First-principles data

Q: What does transition-state theory on r2SCAN+rVV10 give for the reaction Si2Cl6 → Si2Cl5* + Cl* at a full inhibitor layer of butanethiol (bound by BuSH → C4H9S* + ½ H2; 6.1 per nm²), less one molecule per cell, on bare Cu(111) (1.48 nm² cell, gas at 10 Pa) (remark: not checked against measurements; the inhibitors move aside, over an unknown barrier; with estimated vibrations)?
A: The log10 of the first-order pre-exponential factor for reaction of the adsorbed species in s⁻¹ at 400 °C is 13.0 and the log10 of the rate constant from the adsorbed state in s⁻¹ at 400 °C is -0.2.

Q: What does HSE06 ΔSCF on r2SCAN geometries give for a Ga atom (with a share of the trapped electrons; neighbours O at 1.84, 1.84 and 1.95 Å; nearest metal In at 2.68 Å; 1.63 Å from the defect) at an O vacancy (charge 0; the missing O was bonded to 1 In and 2 Ga; nearest metals In at 1.6 Å, Ga at 1.6 Å, Ga at 2.5 Å, Ga at 3.3 Å and Ga at 3.6 Å) in amorphous InGaZnO4 with a low mass density of 4.75 g cm⁻³ (remark: not checked against measurements; a learned potential made the glass; includes a lasting rearrangement of the glass)?
A: The Ga 2p binding energy relative to the average for gallium in the defect-free film is -0.87 eV.

Q: What does r2SCAN+rVV10//rev-vdW-DF2 give for SiBrCH3* dissociation to CH3* and SiBr* on the silicon-terminated hexagonal MoSi2(10-11) surface (remark: the same calculation in rev-vdW-DF2 missed its lab check)?
A: The transition-state energy relative to the adsorbed reactant is 1.19 eV.

Task: estimate the DFT-PBEsol result for an α-In2Se3-type monolayer of Ga2S3 (at -4% biaxial strain, in a form that is polar, but stacked as AbBaC, on the polar form's lattice) (remark: not checked against measurements).
Answer: total energy referenced to the polar state 14.98 meV per 5-atom cell

Q: What does CCSD(T)//ωB97X-D3(BJ) give for the gas-phase dissociative ionization e⁻ + iPrNH2 → CH3CH(CH2)NH2⁺ (rearranged) + H + 2 e⁻ (parent molecule: isopropylamine)?
A: The 0 K thermochemical limit for the reaction is 9.14 eV.

Q: What does spin-polarized r2SCAN+rVV10 on geometries relaxed without spin give for a shorted FeCAP made of (001)-oriented Pca21 Hf0.5Zr0.5O2 and (111)-oriented, titanium-terminated TiN electrodes (8 cation planes thick, ordered alloy, rock-salt TiN strained to fit the film, abrupt single-domain model, polarization counted from cubic fluorite, with 1/6 O removed for each outermost cation at its top interface, at the bottom electrode) (remark: the same calculation in r2SCAN+rVV10 missed its lab check; a band edge is near the Fermi level in r2SCAN+rVV10, so carriers may spill into the film; includes any change in the interface's bonding)?
A: The ferroelectric modulation of the electron barrier height (polarisation away from minus towards the electrode) is 0.28 eV.

Q: What does r2SCAN on HSE06 geometries give for Ni on Ga's site in wurtzite GaN in P63mc (charge 0, spin 3/2, about C3v symmetry, nucleus: Ga with 4 N at 1.94 to 1.96 Å, 3.17 Å from the atom with the most spin, mean of 3 alike, the higher in isotropic coupling's size of 2 such) (remark: the isotropic part lacks core polarization; in a test radical the isotropic part was over 25% off the all-electron value)?
A: The isotropic hf interaction constant a of ⁶⁹Ga is -4.93 MHz and the axial hyperfine coupling constant b of ⁶⁹Ga (with A∥ = a + 2b) is 1.09 MHz.

Q: What does ωB97X-V give for gaseous Mo(NHSi(NH2)3)Cl4?
A: The electric dipole moment is 8.55 D.

Task: estimate the HISS result for amorphous gallium zinc oxide (Ga:Zn = 1:5 in atomic ratio) with interstitial oxygen (Fermi level at the CBM, chemical potential set by ½O2, site forming a peroxide-type O–O dimer in the 0 charge state, with Zn neighbors at 1.93 and 2.08 Å from one atom and 1.94 and 1.98 Å from the other) (remark: a learned potential made the glass; not checked against measurements, and a related check on crystals missed; a single hole may be bound too weakly; one site in one model; a lower form of another sort isn't counted).
Answer: E_f (q = -1) -0.09 eV

Task: estimate the r2SCAN+rVV10 result for the band of the twist of BH2 bonded to two Si (one mode per cell) at the reacting site after the step BH3(g) + H* → BH2* + H2(g) (at a surface Si atom) on Si(001)-(2×1):H surface (lateral cell size 2.4 nm²) (remark: the product may have lower forms).
Answer: harmonic vibrational wavenumber ν̃ 678 cm-1 and harmonic vibrational frequency upon H-to-D isotopic substitution 505 cm-1

Task: estimate the r2SCAN + transition-state theory with a kT/h prefactor result for an O vacancy near the interface of amorphous HfO2 on amorphous Al2O3 (0.9 Å into the amorphous Al2O3 from interface 1, total charge +1, reaction: H in the O vacancy → the vacancy + H on a nearby anion) (remark: one path at one site in one model; not checked against measurements).
Answer: decadic logarithm of the forward rate constant in 1/s, corrected for zero-point energy, at 125 °C -25.5 and decadic logarithm of the forward rate constant in 1/s, corrected for zero-point energy, at 400 °C -9.6

Task: estimate the r2SCAN+rVV10 result for Mo(CO)6 adsorbed on a full inhibitor layer of ethanethiol (bound by EtSH + OH* → C2H5S* + H2O; 4.5 per nm²), less one molecule per cell, on amorphous Al2O3 with 7.2 OH per nm² (1.11 nm² cell) (remark: not checked against measurements; one patch of a glass that a learned potential made; the slab has a lower form).
Answer: adsorption energy for molecular (undissociated) adsorption, negative if favorable -0.69 eV

Q: What does transition-state theory on ωB97M-V//r2SCAN+rVV10 give for the reaction O-H* + Si(NCO)4 → O-Si(NCO)3* + HNCO on amorphous SiO2 with 4.1 OH/nm² (1.45 nm² supercell, gas pressure 10 Pa) (remark: r2SCAN+rVV10 missed its lab check on sticking probabilities; one patch of a glass that a learned potential made; the adsorbed and transition states count from slightly different forms of the surface; the slab has a lower form)?
A: The base-10 logarithm of the per-site net rate in s⁻¹ at 150 °C, assuming no competing reactions is -7.3, the base-10 logarithm of the per-site net rate in s⁻¹ at 250 °C, assuming no competing reactions is -6.7, the base-10 logarithm of the per-site net rate in s⁻¹ at 350 °C, assuming no competing reactions is -6.2 and the base-10 logarithm of the per-site net rate in s⁻¹ at 450 °C, assuming no competing reactions is -5.8.

Q: What does RPBE//rev-vdW-DF2 give for the (101) TiSi surface in No. 62 (outer planes as cut: Ti/TiSi/Si/Si at depths of 0.0/1.0/1.4/2.2 Å, axes: 6.5 × 3.6 × 5.0 Å) (remark: not checked against measurements)?
A: The surface energy is 2.1 J/m².

Q: What does r2SCAN + T-matrix and Boltzmann transport give for the As_Ga defect in α-Ga2O3 (charge state 0, defect concentration 1×10²⁰ cm⁻³, orientational average) (remark: this method missed its lab check; may not be converged in the phonon mesh)?
A: The κL (300 K, boundary MFP 20 nm) is 5.48 W m-1 K-1, the κL (300 K, boundary MFP 100 nm) is 8.12 W m-1 K-1 and the κL (300 K, boundary MFP 1000 nm) is 11.7 W m-1 K-1.

Q: What does DLPNO-CCSD(T)/CBS//B3LYP-D4 plus ωB97M-V/SMD solvation give for the breaking of the Si-O bond in a cluster model of SiO2, Si(OH)2F-OSi(OH)3, on reaction with HF2⁻ in the aqueous phase (extra explicit waters: 3, etchant: 1 M, mechanism: associative) (remark: this method missed its lab check)?
A: The free energy of the pre-reaction complex with respect to the isolated reactants at 25 °C is 5.4 kJ/mol, the ΔG_TS1 referenced to the separate reactants (Si–F bond making and H transfer, T = 25 °C) is 28.0 kJ/mol, the Gibbs free energy of the first intermediate (adduct) relative to the separated reactants at 25 °C is 2.1 kJ/mol, the G_rel of intermediate 2 (adduct, 25 °C, reference: reactants at infinite separation) is 26.0 kJ/mol, the G(TS3, Si-O breaking) − ΣG(isolated reactants) at 25 °C is 37.5 kJ/mol and the Gibbs free energy of the product complex relative to the separated reactants at 25 °C is -16.6 kJ/mol.

Q: What does binary-encounter-Bethe (BEB) theory on Hartree-Fock orbitals with an ωB97M-V threshold give for gaseous NbCl (name: niobium monochloride) (remark: not checked against measurements; Hartree-Fock's electronic state may differ from DFT's)?
A: The Maxwellian electron-impact ionization rate coefficient at Te = 2 eV is 8.5e-16 m³/s, the Maxwellian electron-impact ionization rate coefficient at Te = 3 eV is 4.6e-15 m³/s, the Maxwellian electron-impact ionization rate coefficient at Te = 5 eV is 2.2e-14 m³/s and the Maxwellian electron-impact ionization rate coefficient at Te = 10 eV is 8.5e-14 m³/s.

Q: What does PBEsol on HSE06 geometries give for Sb on N's site in β-Si3N4 in P63/m (charge +1, spin 1/2, on the N site with 3 Si at a mean 1.74 Å, about Cs symmetry, nucleus: N with 3 Si at 1.72 to 1.76 Å, 2.87 Å from the atom with the most spin, mean of 2 alike) (remark: this charge is never the stable one)?
A: The a_iso(¹⁴N) is 11.1 MHz, the dipolar hyperfine coupling T of ¹⁴N (A∥ = A_iso + 2T) is 2.79 MHz, the ¹⁴N nuclear quadrupole coupling constant is -2.26 MHz and the Voronoi spin population of the atom is 0.056 electrons.

Task: estimate the DFT-r2SCAN result for the Hf_Ga defect in CuAu-ordered GaAlAs2 (atomically ordered alloy).
Answer: Bader charge on Hf for defect charge state q = +1 1.85 e and Bader charge on Hf for defect charge state q = 0 1.67 e

Task: estimate the r2SCAN+rVV10//rev-vdW-DF2 result for the reaction Ru(chd)* + O* → Ru(cyclo[CH2CHCHCHCHCH])* + OH* on Ru(10-11) (chd: 1,3-cyclohexadiene) (remark: this method puts whole depositions too far uphill).
Answer: reaction energy at infinite separation of the adsorbed species -0.18 eV

Task: estimate the PBEsol (partly with r2SCAN force constants) + T-matrix and Boltzmann transport result for the Al_i defect in MgO (charge state +3, free-carrier scattering neglected) (remark: the same calculation in r2SCAN missed its lab check on dopants that give free carriers; the defect's scattering is probably a little low).
Answer: defect concentration giving ΔκL/κL,0 = −10% at 300 K 1.1e+19 cm⁻³ and defect concentration giving ΔκL/κL,0 = −50% at 300 K 1.4e+20 cm⁻³

Q: What does ωB97M-V//ωB97X-D3(BJ) give for F-atom loss on electron ionization of gaseous CF3SO3H (products: CF2SO2OH⁺ + F + 2 e⁻) (parent molecule: trifluoromethanesulfonic acid) (remark: not checked against measurements)?
A: The 0 K thermochemical limit for the reaction is 14.16 eV.

Q: What does r2SCAN+rVV10 give for a slab model of the monoclinic HfO2 (010) surface (P21/c, free-standing, 6 cation layers) (HF adsorbed on both faces, 1 per 26 Å² on each) (remark: not checked against measurements)?
A: The cation Bader charge averaged over cation layer 1 on both sides (layer 1 = outermost) is 2.66 e, the cation Bader charge averaged over cation layer 2 on both sides (layer 1 = outermost) is 2.65 e and the cation Bader charge averaged over cation layer 3 on both sides (layer 1 = outermost) is 2.65 e.

Q: What does a collision-limit estimate on PBE0-D3(BJ) with Lindemann falloff give for the gas-phase reaction cyclo[C(CH2CH3)(SiCl3)CHCHCHCH] → EtCp + SiCl3 (remark: not checked against measurements)?
A: The log k upper limit (base 10, k in s⁻¹) at 300 °C and 100 Pa N2 is -5.4.

Task: estimate the transition-state theory on rev-vdW-DF2//r2SCAN+rVV10 result for the reaction H2 → H* + H* (with one H going to the surface's O) on (2×1) oxygen-covered Mo(110) surface (½ ML in threefold sites) (1.12 nm² supercell, gas pressure 10 Pa) (remark: r2SCAN+rVV10 missed its lab check on barriers; the product can fall back, so it assumes a further step that takes 1 s; with estimated vibrations).
Answer: base-10 logarithm of the per-site net rate in s⁻¹ at 150 °C, assuming no competing reactions -9.1, base-10 logarithm of the per-site net rate in s⁻¹ at 250 °C, assuming no competing reactions -9.4, base-10 logarithm of the per-site net rate in s⁻¹ at 350 °C, assuming no competing reactions -9.6 and base-10 logarithm of the per-site net rate in s⁻¹ at 450 °C, assuming no competing reactions -9.8

Q: What does scalar-relativistic ωB97M-V give for a neutral Si atom interacting with a neutral Sr atom in vacuum (lowest-lying state found, classical elastic scattering, repulsive part of the interaction, vs. relative kinetic energy) (remark: not checked against measurements)?
A: The σMT(E = 100 eV) is 3.99 Å², the σMT(E = 300 eV) is 2.26 Å², the σMT(E = 1000 eV) is 1.07 Å² and the σMT(E = 3000 eV) is 0.498 Å².

Task: estimate the rev-vdW-DF2 result for the sublimation La2(C4H14NSi2)6(s) → La2(C4H14NSi2)6(g) (C4H14NSi2 has SMILES C[SiH](C)[N-][SiH](C)C) (2 formula units per primitive cell of the P-1 molecular crystal) (remark: this method missed its lab check on differences between like compounds).
Answer: change in zero-point vibrational energy (ZPVE) upon sublimation -3.2 kJ/mol

Task: estimate the DFT-HSE06 result for a threefold-coordinated C atom with one dangling bond and three Si neighbours, near the interface between SiO2 and the polar (0001) and (000-1) faces of 4H-SiC (model no. 2) (0.9 Å into the 4H-SiC from its (000-1) carbon-face interface with SiO2 (interface 2)) (remark: one site in one model; this method failed its lab check).
Answer: effective correlation energy U_eff at charge state 0 2.03 eV

Task: estimate the DFT-r2SCAN result for an O atom (neighbours Ga at 1.90 Å (which has 5 O), In at 2.10 Å (6 O), In at 2.13 Å (5 O), Ga at 2.24 Å (5 O); 3.43 Å from the defect) at an O vacancy holding one H (charge +1; as H on metal; the missing O was bonded to 1 In and 2 Ga; nearest metals Ga at 1.8 Å, In at 2.0 Å, Ga at 2.7 Å, Ga at 3.0 Å and In at 3.2 Å) in amorphous In-Ga oxide (In:Ga = 1:1) (remark: not checked against measurements; a learned potential made the glass; without the cell's charged background, about 0.2 eV higher per unit of positive charge; with the core hole its sign may differ).
Answer: initial-state contribution to the O 1s binding energy shift from the average over O atoms in the defect-free film -0.06 eV and initial-state chemical shift of the O 1s XPS binding energy from the same atom's defect-free value -0.20 eV

Task: estimate the DFT-r2SCAN result for an interstitial N2 molecule in amorphous In-Ga-Zn oxide (In:Ga:Zn = 1:3:2) (charge 0, as an N2 molecule, with N bonded to Zn at 2.29 Å, and N bonded to no metal) (remark: a learned potential made the glass).
Answer: length of the N-N bond 1.098 angstrom, harmonic frequency of the defect's highest localized mode with the host clamped 2337 cm-1 and average Bader charge of those N atoms -0.07 e

Q: What does r2SCAN+rVV10 with HSE06 band edges give for the Si_S defect in 2H-MoS2 (chemical potentials referenced to the elemental phases) (remark: not checked against measurements)?
A: The formation energy with the Fermi level at midgap is 3.21 eV and the stable charge state q at midgap EF is -1 e.

Q: What does ωB97M-V/C-PCM//B3LYP-D4 give for F⁻-mediated hydrolysis of the Si–O linkage in the SiO2 model compound Si(OH)F2-OSiH3 under aqueous conditions (extra explicit waters: 3, etchant: 1 M, mechanism: associative) (remark: this method missed its lab check; the change with temperature is unreliable)?
A: The per-bond log10 TST rate (rate in s⁻¹) for 1 M etchant at T = 80 °C is 4.4.